Simulation summary

DFT-r2SCAN gives CoNi3Se4 (P-43m, cubic) an elastic stiffness constant C44 of 21.20 GPa, a largest local magnetic moment (spin contribution) of 1.670 μ_B, a μ_orb of the most magnetic element of 0.063 μ_B, a νH of 0.304, a polycrystalline longitudinal sound velocity of 3.683 km/s and a S-wave velocity of the polycrystalline material of 1.954 km/s.